Ga2NAs (P3m1, No. 156), (11-20) facet, 5.4 Å slab by RPBE → E_vac − E_CBM 4.4 eV